[r2SCAN-D4//ωB97X-D3(BJ)] gaseous TaCl4(NEtMe), name: tetrachloro(ethylmethylamido)tantalum (remark: not checked against measurements; the ion is at best metastable): adiabatic ionization energy (AIE) = 8.14 eV
[PBE0-D3(BJ)//ωB97X-D3(BJ)] the gas-phase dissociative ionization e⁻ + SiH(OMe)2 → Si(OMe)2 + H⁺ + 2 e⁻ (remark: not checked against measurements): thermochemical threshold at 0 K = 15.41 eV
[transition-state theory on r2SCAN+rVV10] clean Ru(0001), reaction Ru(PhEt)(Et-chd) → Ru(PhEt)* + Et-chd* (Ru(PhEt)(Et-chd) = (1-ethyl-1,4-cyclohexadiene)(ethylbenzene)ruthenium), lateral cell area 1.01 nm², under 10 Pa of gas (remark: this method missed its lab check on sticking probabilities; a higher saddle may lie on the way; crowded by its periodic images; the adsorbed molecule has a nearly broken bond): log10 of net reaction events per site per second at 150 °C, disregarding competing reactions = -2.0, log10 of net reaction events per site per second at 250 °C, disregarding competing reactions = 1.2, log10 of net reaction events per site per second at 350 °C, disregarding competing reactions = 3.3, log10 of net reaction events per site per second at 450 °C, disregarding competing reactions = 4.0
[r2SCAN] Al₃Sc (scandium trialuminide) (Pm3̄m), Cu_Al at the (111) SISF, displacement vector 1/3[1̄1̄2]: Bader charge on Cu at the site closest to the fault plane = -1.05 e, shortest interatomic distance from Cu at the site adjacent to the fault plane (closest site) = 2.654 Å, Bader charge of Cu far from the fault = -0.93 e, distance between Cu and its closest neighboring atom, far from the fault = 2.819 Å, relaxation volume Ω_rel in the bulk-like region distant from the fault = -3.9 Å3
[HSE06 on r2SCAN geometries] glassy InGaZnO₄, O atom (bonded to 1 Ga and 2 Zn; 3.42 Å from the defect) at interstitial H (charge -1; as H on metal; nearest metals Zn at 1.7 Å, Ga at 1.7 Å, Zn at 2.7 Å, Ga at 3.2 Å and Ga at 3.2 Å) (remark: such values missed their lab check; a learned potential made the glass; usually not the lowest form at this charge): nuclear quadrupole coupling constant C_Q of ¹⁷O = 5.58 MHz
[r2SCAN+rVV10] wurtzite GaN doped with 16.7% Lu on the cation sites, (0001) film, +3% biaxial strain, one Ga₄₀Lu₈N₄₈ SQS, single-domain (remark: this method missed its lab check): d33,f (clamped film, out-of-plane) = 7.80 pm/V
[RPBE//rev-vdW-DF2] acac adsorbed on Al/Rh-terminated RhAl(110), acac: acetylacetonate (remark: the same calculation in rev-vdW-DF2 missed its lab check): ΔE_f (vs. CH₄(g), H₂O(g), H₂(g)) = 6.42 eV
[ωB97X-D3(BJ)] reactant complex of the gas-phase ligand exchange CoCp2 + AlCl3 → CoCpCl + AlCpCl2, in the doublet electronic state: Al–C distance (bond formed in the reaction) = 2.15 Å, aluminum-carbon bond order from Mayer analysis for the bond that the reaction forms = 0.59
[ωB97M-V/SMD//B3LYP-D4] the aqueous reaction H2O + GeH(OH)(GeH3)2 → H2 + Ge(OH)2(GeH3)2, undissociated molecules at 1 mol/L in pure water, no explicit solvent (remark: checked against only a few measurements): ΔG of reaction (25 °C) = -18.6 kJ/mol, ΔE_elec of reaction = -5.8 kJ/mol
[r2SCAN] hexagonal close-packed zinc (remark: not checked against measurements): Zn s-orbital share of the PDOS at E_F = 22 %, Zn p contribution to the projected density of states at the Fermi level = 76 %, Zn d-orbital share of the PDOS at E_F = 2 %
[r2SCAN+rVV10] Ru(C5H5)2 adsorbed on the clean W(110) surface, non-dissociative adsorption, θ = 0.88 nm⁻² (remark: partly dissociated, with a bond stretched by over 18%): substrate deformation energy E_def,sub = 0.42 eV, ΔE_def of the adsorbate = 7.30 eV, interaction energy (E_int) of the distorted fragments, adsorbate and surface = -10.74 eV, nonlocal dispersion contribution to the adsorption energy = -1.18 eV
[transition-state theory on PBE0-D3(BJ)] gas-phase reaction Rh(MeCp)(C2H4)2 + H2 → RhH(C2H4)2 + MeCpH (remark: not checked against measurements; the saddle lies below the separated products; oxidative addition wasn't searched): log10 of the reaction frequency per molecule (s⁻¹) in 100 Pa of co-reactant at 200 °C = -12.9, log10 of the reaction frequency per molecule (s⁻¹) in 100 Pa of co-reactant at 300 °C = -10.0, log10 of the reaction frequency per molecule (s⁻¹) in 100 Pa of co-reactant at 400 °C = -7.9
[B2GP-PLYP-D3(BJ)//ωB97X-D3(BJ)] the gas-phase dissociative ionization e⁻ + SiFClBrI → SiFClI + Br⁺ + 2 e⁻ (remark: not checked against measurements): thermochemical threshold at 0 K = 15.53 eV
[transition-state theory on rev-vdW-DF2//r2SCAN+rVV10] clean Si(001)-2×1 with one Ga atom at the nearest top-layer site of the same type, not bonded to the site, reaction SiH3CH3(g) → SiH2CH3* + H* (dissociative adsorption) at the two atoms of one dimer (bare Si and bare Si), A = 2.36 nm² per surface cell (remark: r2SCAN+rVV10 missed its lab check on barriers): log10 k (s⁻¹) for barrier crossing from the adsorbed state, 800 °C = 10.6, log10 k (s⁻¹) for barrier crossing from the adsorbed state, 1000 °C = 10.8
[ωB97X-D3(BJ)] Ti(CH₃)Cl₃ + SiH₂Cl₂ → TiCl₄ + SiH₂ClCH₃ TS (ligand exchange, gas phase), on the singlet potential energy surface: length of the Ti-C bond being cleaved = 2.34 Å, MBO(Ti–C) for the breaking bond = 0.50, length of the Si-Cl bond being cleaved = 2.21 Å, MBO(Si–Cl) for the breaking bond = 0.79, r(Ti–Cl) for the bond being formed = 2.49 Å, Mayer's bond order for the nascent titanium-chlorine bond = 0.53
[ωB97M-V//ωB97X-D3(BJ)] gas-phase dissociative electron attachment e⁻ + tBuF → CH3CF(CH2)CH3 + H⁻, parent molecule: tert-butyl fluoride (remark: not checked against measurements): thermochemical threshold at 0 K = 3.62 eV
[transition-state theory on r2SCAN+rVV10 with PBEsol's prefactor] Rh adatom at a close-packed Ta(110) step (remark: this method missed its lab check on barriers; the slab's magnetism may be an artefact): ledge-diffusion hop rate per path along the step bottom at 25 °C = 840 s⁻¹, ledge-diffusion hop rate per path along the step bottom at 100 °C = 65000 s⁻¹, ledge-diffusion hop rate per path along the step bottom at 250 °C = 9.2e+06 s⁻¹, ledge-diffusion hop rate per path along the step bottom at 400 °C = 1.4e+08 s⁻¹
[PBEsol] Fe (iron) (Im3̄m), sheared along [11̄1] on (110), cell otherwise free to relax (remark: functionals differ widely for this metal): true shear stress at a shear strain of 21% = 9.30 GPa
[r2SCAN with HSE06 band edges] α-Al2O3 (R-3c), Mo on Al's site: zero-phonon transition energy for electron capture by the q = +1 defect = 4.50 eV, Franck–Condon shift for electron capture at charge +1 = 1.05 eV, mean phonon energy ħω for electron capture at q = +1 = 97 meV, Huang–Rhys factor S (lower bound, electron capture, q = +1) = 10.8, classical energy barrier to non-radiative electron capture by the defect in charge state +1 = 2.85 eV, full width at half maximum of the emission band at room temperature for electron capture at charge +1 = 0.77 eV
[ωB97X-D3(BJ)] transition state of the gas-phase abstraction Cu(iPr-amd) + CH3 → Cu(CH3CH(CH3)NC(CH2)NCH(CH3)CH3) + CH4, doublet path; iPr-amd: N,N'-diisopropylacetamidinate: length of the C-H bond being cleaved = 1.30 Å, MBO(C–H) for the breaking bond = 0.55, r(C–H) for the bond being formed = 1.39 Å, Mayer's bond order for the nascent carbon-hydrogen bond = 0.51
[ωB97M-V//ωB97X-D3(BJ)] gas-phase fragmentation of the Sb(SiH₃)₂⁻ anion to Sb(SiH₃)⁻ and neutral SiH₃ (remark: not checked against measurements): dissociation energy at 0 K = 2.78 eV
[r2SCAN-D4//ωB97X-D3(BJ)] gas-phase conversion of SiCl₄ to SiH₃SiCl₃ via silylation by Si₂H₆ with release of SiH₃Cl (remark: not checked against measurements): enthalpy of the singlet transition state relative to the separated reactants at 298 K = 249.4 kJ/mol
[PBE0-D3(BJ)//ωB97X-D3(BJ)] gas-phase dissociative electron attachment e⁻ + MoCl5(NHMe2) → MoCl4(NHMe2) + Cl⁻ (remark: not checked against measurements): thermochemical threshold at 0 K = -1.73 eV
[HSE06 on r2SCAN+rVV10 geometries] non-polar orthorhombic (Pbcn) HfO2 with Sc on 6.25% of the cation sites and compensating vacancies on 1.56% of the O sites, clamped to the polar phase's (001) plane at -3% biaxial strain, in its own lowest orientation, one quasi-random Hf30Sc2O63 cell (remark: not checked against measurements): HOMO offset relative to the polar Pca2_1 film, with levels aligned at the anions = -0.47 eV, E_CBM − E_CBM(polar Pca21 film), aligned at the anions = -0.18 eV
[LDA] rutile TiO₂ with 1 Ti replaced by Ge in a supercell of 8 formula units, P1 structure, (101) film constrained to the SnO₂ lattice, directions refer to the ideal rutile unit cell (remark: not checked against measurements): unit-cell dimension a = 4.706 Å, length of lattice vector b = 4.724 Å, lattice constant c = 2.894 Å, volume per f.u. = 32.08 Å3, greatest deviation of any interaxial angle from 90° = 4.2 deg
[PBE0-D3(BJ)] gas-phase reaction Si(NHiPr)(NMe2)3 → Si(NH2)(NMe2)3 + propene (remark: not checked against measurements): ΔH‡_298K for a single step = 288.3 kJ/mol, entropy change from reactants to transition state at 298 K and 1 bar, one step = 1 J/(mol K)
[rev-vdW-DF2] the reaction (CH3)3CNH* → (CH3)3CN* + H* on Si-terminated tetragonal MoSi2(112) (remark: this method missed its lab check): activation energy from the adsorbed reactant = 1.44 eV
[HSE06] vacant O site near the boundary between non-crystalline Al₂O₃ and non-crystalline In₃GaZn₂O₈, in the amorphous Al₂O₃, 0.4 Å away from interface 1 (remark: one site in one model; one charge is only metastable; a lower structure may be missing; this method missed its lab check): +2/+1 trap level above the valence band edge of amorphous In₃GaZn₂O₈ = 5.04 eV, +2/0 trap level above the valence band edge of amorphous In₃GaZn₂O₈ = 3.93 eV
[transition-state theory on optB88-vdW//r2SCAN+rVV10] amorphous Si3N4 with 4.3 NH2 and 4.3 NH per nm², SiH2I2 adsorbed, 1.16 nm² cell, gas at 10 Pa (remark: not checked against measurements; one patch of a glass that a learned potential made; the adsorbed molecule has a nearly broken bond; the slab has a lower form): log10(θ) at adsorption-desorption equilibrium for the intact molecule, 250 °C, reactions ignored = -4.7
[r2SCAN-D4//PBE0-D3(BJ)] the gas-phase reaction PtHMe(cod) → Pt(cod) + CH4, cod: 1,5-cyclooctadiene (remark: not checked against measurements; the saddle lies below the separated products): ΔH‡_298K for a single step = 119.3 kJ/mol
[r2SCAN+rVV10] vacancy-compensated Gd-doped Pca2₁ ZrO₂, Gd on 6.25% of cation sites and vacancies on 1.56% of O sites, Zr₃₀Gd₂O₆₃ SQS (one configuration), (111) film strained biaxially by -2%, collective polarization reversal, o-t-o path (remark: this method missed its lab check; the polar phase is strongly distorted; real films switch at far lower fields): intrinsic coercive field from max. dE/dP along the path, forward switching = 8.7 MV/cm, E_c,int from the path's maximum slope, backward direction = 5.3 MV/cm
[LDA] 4-layer stack of H-MoTe2 in AbA BcB CaC BcB stacking, site order: bottom to top, uppercase = anion (remark: not checked against measurements): valence band edge referenced to the upper vacuum level = -4.972 eV, E_CBM − E_vac (top side) = -4.187 eV